Calculated properties

r2SCAN meta-GGA gives an extra Cl atom in amorphous Ti42Si8N50 (mean over cells, at the highest saddle of the easiest endless path) (remark: a learned potential made the glass) a distance from Cl to the nearest host atom of 2.16 Å and a coordination number of Cl of 4.7.